{"compound": "AsIn4P3", "space_group": "Cm, #8", "method": "GFN1-xTB (tight binding)", "remark": "without LO-TO splitting", "highest zone-center phonon [cm⁻¹]": 341}
{"compound": "rutile-type ruthenium oxide", "system": "uniaxial strain ε = +0.5% along [001]", "experiment": "unstrained RuO2 (rutile, P42/mnm): highest zone-centre phonon = 715 cm⁻¹ (B2g, highest of Raman-active modes only, Raman scattering)", "method": "optB88-vdW", "remark": "without LO-TO splitting", "highest zone-center phonon [cm⁻¹]": 698}